DFT results

We ran HSE06 on r2SCAN geometries on an In atom (bonded to 4 O and 1 H; to 5 O without the defect; 2.41 Å from the defect) at an O vacancy holding one H (charge +1; as H on metal; the missing O was bonded to 1 In, 1 Ga and 1 Zn; nearest metals Ga at 1.8 Å, Zn at 2.1 Å, In at 2.4 Å, Zn at 3.0 Å and Ga at 3.5 Å) in amorphous InGaZnO4 (remark: such values missed their lab check, which had only other elements; a learned potential made the glass; includes a lasting rearrangement of the glass) and found that its quadrupole coupling C_Q of ¹¹⁵In is -364 MHz.